Computed values

- trigonal Ge₂Si₃Sn in P3m1, uniaxial strain ∥ [0001]: -0.8%: PET-OMat-S (machine-learned potential) strain energy 0.655 meV atom⁻¹, stress along the uniaxial loading direction (positive for tension) -1.064 GPa
- MgZn2S3 in I-4m2, +2.25% shear strain between [001] and [110]: MS0 strain energy 1.121 meV atom⁻¹, stress in shear 1.000 GPa
- trigonal mercury selenide (HgSe) in P3₂21, uniaxial strain ∥ [11̄00]: -2.25%: SevenNet-l3i5 (machine-learned potential) strain energy 0.468 meV atom⁻¹, stress along the uniaxial loading direction (positive for tension) -0.228 GPa
- monoclinic AsLa₄PSb₂ in P2/m, uniaxial strain ∥ [001]: +0.5%: PET-OMat-S (machine-learned potential) strain energy 0.174 meV atom⁻¹, stress along the uniaxial loading direction (positive for tension) 0.343 GPa
- WZ indium phosphide, (101̄0)-plane biaxial strain: -4.5%: optB88-vdW strain energy 40.33 meV atom⁻¹, half-trace of the in-plane stress tensor (compression negative) -5.493 GPa
- LiSrP in P-6m2, -2.4% biaxial strain in the (11-20) plane: CHGNet 0.3.0 (machine-learned potential) strain energy 6.086 meV atom⁻¹, half-trace of the in-plane stress tensor (compression negative) -1.976 GPa
- cubic AsCs₂F₆Rb in Fm3̄m, uniaxial strain ∥ [110]: +1.6%: WC strain energy 0.129 meV atom⁻¹, stress along the uniaxial loading direction (positive for tension) 0.150 GPa
- rhombohedral Br₂CY₂ in R3̄m, applied [112̄0]–[0001] shear of +1.2%: PET-MAD-S 1.6+D3(BJ) (machine-learned potential) strain energy 0.091 meV atom⁻¹, stress in shear 0.109 GPa